According to r2SCAN, the (11-20) surface of Zr4C2SbS in P-6m2 (5.1 Å film) has a surface energy γ of 1.98 J m-2.
According to HSE06, a (110)-oriented surface of V4W3Cr intermetallic in P4/mmm (film 4.3 angstroms in thickness) (remark: doubtful: it includes the strain energy of another functional's geometry) has a surface energy γ of 3.31 J m-2.
According to PBEsol, the (0001) surface of YLuO3 in R-3 (19.8 Å film) has a surface energy γ of 1.52 J m-2.
At the r2SCAN level, a (0001)-oriented surface of MgNi3 intermetallic in P6_3/mmc (film 6.2 angstroms in thickness) shows a surface energy γ of 1.74 J m-2.
At the r2SCAN level, a (100)-oriented surface of calcium ruthenium rhodium arsenide (CaRuRhAs2) in I-4m2 (film 4.1 angstroms in thickness) shows a surface energy γ of 1.26 J m-2.
At the r2SCAN+D3(BJ)-ATM level, a (100)-oriented surface of In2SnTeO8 in Cmmm (film 10.0 angstroms in thickness) shows a surface energy γ of 2.40 J m-2.
According to HSE06, the (100) surface of BaRu2Ge2 in Fddd (11.0 Å film) (remark: doubtful: it includes the strain energy of another functional's geometry) has a surface energy γ of 1.39 J m-2.
At the rev-vdW-DF2 level, a (100)-oriented surface of Hf3Zr2Mn intermetallic in Cmmm (film 9.7 angstroms in thickness) (remark: doubtful: it includes the strain energy of another functional's geometry) shows a surface energy γ of 1.80 J m-2.
According to HSE06, a (10-10)-oriented surface of TiCu2Al intermetallic in P6_3/mmc (film 7.1 angstroms in thickness) (remark: doubtful: it includes the strain energy of another functional's geometry) has a surface energy γ of 2.26 J m-2.
At the SevenNet-l3i5 (machine-learned potential) level, the (10-10) surface of In6N3PAs2 in P31m (11.5 Å film) shows a surface energy γ of 0.22 J m-2.
According to r2SCAN+D3(BJ)+SOC, a (11-20)-oriented surface of hafnium titanium bismuth phosphide (HfTi3Bi2P2) in P3m1 (film 3.7 angstroms in thickness) (remark: doubtful: it includes the strain energy of another functional's geometry) has a surface energy γ of 1.25 J m-2.
According to HSE06, the (001) surface of CuTeSe in P213 (9.4 Å film) (remark: doubtful: it includes the strain energy of another functional's geometry) has a surface energy γ of 0.02 J m-2.
At the PBEsol level, a (100)-oriented surface of cesium tetrabromogallate in Pnma (film 12.2 angstroms in thickness) shows a surface energy γ of 0.06 J m-2.
At the PBEsol level, the (100) surface of W2RuPt in I4/mmm (5.8 Å film) shows a surface energy γ of 3.62 J m-2.
According to MACE-MPA-0 (machine-learned potential), a (100)-oriented surface of Pt5Cu intermetallic in C2/m (film 17.4 angstroms in thickness) has a surface energy γ of 1.82 J m-2.
At the HSE12s level, a (010)-oriented surface of cesium thallium fluoride (CsTlF2) in C2/m (film 8.3 angstroms in thickness) (remark: doubtful: it includes the strain energy of another functional's geometry) shows a surface energy γ of 0.11 J m-2.
At the PBEsol level, a (100)-oriented surface of Cd3Zn3S4Se2 in C2 (film 6.0 angstroms in thickness) shows a surface energy γ of 0.43 J m-2.
According to HSE06, the (100) surface of CoAl2TeO8 in Cmmm (9.2 Å film) (remark: doubtful: it includes the strain energy of another functional's geometry) has a surface energy γ of 1.65 J m-2.
According to MACE-MPA-0 (machine-learned potential), a (100)-oriented surface of praseodymium cuprate in I4/mmm (film 3.9 angstroms in thickness) has a surface energy γ of 0.94 J m-2.
According to PBEsol, a (100)-oriented surface of vanadium dioxide in Cmcm (film 8.4 angstroms in thickness) has a surface energy γ of 1.31 J m-2.
According to PET-OMAD-S (machine-learned potential), a (10-11)-oriented surface of TiAg2 intermetallic in P6/mmm (film 4.5 angstroms in thickness) has a surface energy γ of 1.43 J m-2.
According to HSE12s, the (100) surface of Ca2SnO4 in Pbam (11.5 Å film) (remark: doubtful: it includes the strain energy of another functional's geometry) has a surface energy γ of 1.71 J m-2.
At the mBEEF level, a (10-10)-oriented surface of MgLaPd intermetallic in P-62m (film 19.8 angstroms in thickness) (remark: doubtful: it includes the strain energy of another functional's geometry) shows a surface energy γ of 0.96 J m-2.
According to r2SCAN+SOC, a (010)-oriented surface of zirconium titanium nitride (ZrTiN) in Pmmn (film 10.3 angstroms in thickness) has a surface energy γ of 1.82 J m-2.
According to optB88-vdW, a (100)-oriented surface of SrIrBN in P4/nmm (film 13.1 angstroms in thickness) (remark: doubtful: it includes the strain energy of another functional's geometry) has a surface energy γ of 1.82 J m-2.
At the BLYP level, the (100) surface of La4InTe3 in I4/mmm (9.6 Å film) (remark: doubtful: it includes the strain energy of another functional's geometry) shows a surface energy γ of 0.35 J m-2.
According to HSE06, a (010)-oriented surface of cesium vanadium chloride (CsVCl6) in C2/m (film 13.8 angstroms in thickness) has a surface energy γ of 0.03 J m-2.
At the HSE12s level, the (010) surface of Ti2Nb2In in C2/m (11.1 Å film) (remark: doubtful: it includes the strain energy of another functional's geometry) shows a surface energy γ of 2.06 J m-2.
At the rev-vdW-DF2 level, a (001)-oriented surface of TaNb2 intermetallic in I4/mmm (film 19.7 angstroms in thickness) (remark: doubtful: it includes the strain energy of another functional's geometry) shows a surface energy γ of 2.59 J m-2.
At the vdW-DF level, the (11-20) surface of Zr3NbC2N2 in R-3m (6.4 Å film) (remark: doubtful: it includes the strain energy of another functional's geometry) shows a surface energy γ of 2.92 J m-2.
At the HSE06 level, a (100)-oriented surface of calcium bismuth fluoride (Ca2BiF) in P4/nmm (film 11.6 angstroms in thickness) shows a surface energy γ of 0.60 J m-2.
At the BEEF-vdW level, a (11-20)-oriented surface of Sb4Te3 in R-3m (film 10.8 angstroms in thickness) shows a surface energy γ of 0.45 J m-2.